Computed values

compound	space group	system	method	work function φ [eV]
Bi2InSbTe6	-	film, in (010) orientation,, about 10 Å thick (on the ordered crystal's own axes), with Ga for the outermost Sb	DFT (LDA)	4.45
half-Heusler YbPtSb	-	(110) slab, 6.9 Å film	DFT-r2SCAN	3.78
PtPdNi2	#166	(11-20) slab, 6.6 Å film	DFT-r2SCAN	4.70
CaAg2Ga2	#129	(100) slab, 6.4 Å film	DFT-PBEsol	3.73